hybrid DFT (HSE06) predicts that the (110) surface plane of tetragonal CdSnBi2 in I-42d, No. 122 (9.5 Å film) (remark: doubtful: it includes the strain energy of another functional's geometry) has an E_surf of 0.3 J m-2.
DFT (LDA) gives a neutral vacant selenium site (Va_Se) (site 1 of 2) in triclinic Y6GeP2Se3 in P-1, No. 2 (36-atom cell) an electronic density of states near the Fermi level (within about 0.4 eV) of 0.328 states/eV per atom.